First-principles data

[r²SCAN with semicore states] amorphous InGaZnO₄ quenched at 270 K/ps, O atom (bonded to 2 In, 1 Ga and 1 Zn at 1.98 to 2.34 Å), pristine, quenched model 6 (remark: such values missed their lab check; a learned potential made the glass): ¹⁷O C_Q = 1.42 MHz